IrO2 (iridium oxide) (space group P42/mnm), interstitial He, in equilibrium with helium at 1 bar, assuming no compound precipitates / RPBE on rescaled r2SCAN geometries (remark: not checked against measurements) / log10 of the helium solubility (atoms per host atom) at 100 °C: -37.6 / log10 of the helium solubility (atoms per host atom) at 400 °C: -23.6 / log10 of the helium solubility (atoms per host atom) at 800 °C: -17.2
Ni3Al intermetallic (space group Pm-3m), interstitial He, in equilibrium with helium at 1 bar, assuming no compound precipitates / PBEsol on rescaled r2SCAN geometries (remark: not checked against measurements; run without spin, though r2SCAN would give the crystal moments) / log10 of the helium solubility (atoms per host atom) at 100 °C: -61.5 / log10 of the helium solubility (atoms per host atom) at 400 °C: -36.7 / log10 of the helium solubility (atoms per host atom) at 800 °C: -25.2